Computed values

Calculations on YTiPt₂ [P4/mmm] with RPA@r²SCAN yield a formation energy of -1.0 eV/atom.